Simulation summary

With SOGGA, we obtain for CdHg3Zn4S8 (cadmium mercury zinc sulfide) [P3m1, No. 156] a mean atomic volume of 21.9 A^3/atom.
Calculations on Rb2PdPtO4 (rubidium palladium platinum oxide) [Amm2, No. 38] (-2.4% biaxial strain in the (100) plane) with OFR2 yield a D(E) averaged from about 0.2 eV below to about 0.2 eV above E_F of 0.739 states/eV per atom.
With AM05, we obtain for Br5 Cs2 I1 Mo1 [I4mm, No. 107] (-2.25% biaxial strain in the (001) plane) a D(E) averaged from about 0.2 eV below to about 0.2 eV above E_F of 0.636 states/eV per atom, an electron spin polarization in an energy window around E_F of 100 % and a largest on-site spin moment of 1.613 Bohr magnetons.
Calculations on the Ti-Mo-Cu compound Ti2MoCu [Fm-3m, No. 225] with AM05 yield a D(E) averaged from about 0.2 eV below to about 0.2 eV above E_F of 0.802 states/eV per atom and a mean carrier speed at the Fermi energy of 3.614 10⁵ m/s.
With HSE06, we obtain for Ga2 Hf1 Mg2 Rh2 Zr1 [P-4m2, No. 115] (P-4m2 order with 67% unlike pairs) (remark: doubtful: it includes the strain energy of another functional's geometry) an energy relative to the P-4m2 ordering with 100% unlike pairs of 55.39 meV atom⁻¹.
With HISS, we obtain for CrMoFe2As4 (chromium molybdenum iron arsenide) [Pm, No. 6] a net spin moment of 1.01 μB per atom.
With PBEsol+SOC, we obtain for LaFe2Ge (lanthanum iron germanide) [P63/mmc, No. 194] a D(E) averaged from about 0.2 eV below to about 0.2 eV above E_F of 0.660 states/eV per atom, a largest on-site spin moment of 1.391 Bohr magnetons and a maximum absolute m_orb over all atomic sites of 0.024 Bohr magnetons.
With HSE06, we obtain for the Co-Ag-Cu-Ir compound Co2Ag2CuIr [C2/m, No. 12] a net spin moment of 0.86 μB per atom.
Calculations on CaCePd2As2 (calcium cerium palladium arsenide) [P-3m1, No. 164] with PBEsol (remark: doubtful: the average over energy may be far from the value at the Fermi level itself, and can even change the other way) yield a D(E) averaged from about 0.2 eV below to about 0.2 eV above E_F of 2.204 states/eV per atom.
Calculations on C18H16Cl2N4O2Se2 [P-1, No. 2] with r2SCAN+D3(BJ) yield a mean atomic volume of 10.9 A^3/atom.
Calculations on Ba6Sr5CaMg4 [C2/m] (+2% biaxial strain in the (010) plane, other dimensions held) with MACE-MPA-0 (machine-learned potential) yield a total energy per atom referenced to zero strain of 3.684 meV atom⁻¹ and a half-trace of the in-plane stress tensor (compression negative) of 0.587 GPa.
Calculations on VNi3Se4 [P-42m] with SG4 yield a mean atomic volume of 18.1 A^3/atom.
Calculations on YRu [Pm-3m] with SCAN yield a calculated bandgap energy of 0.00 eV.
Calculations on S1 Se1 W1 [P3m1, No. 156] (P3m1 order with 33% unlike pairs) with r2SCAN+D3(BJ) yield a mean atomic volume of 19.2 A^3/atom.
With PBEsol, we obtain for AgTlCoCl4 (silver thallium cobalt chloride) [I-4, No. 82] (spins parallel) an a of 7.165 Å, a c-axis lattice parameter of 8.042 Å, a calculated density of 4.127 g cm⁻³ and an avg. NN distance r_NN of 2.395 Å.
With TM, we obtain for MgCuZn2O4 (magnesium copper zinc oxide) [I-42m, No. 121] a net spin moment of 0.12 μB per atom.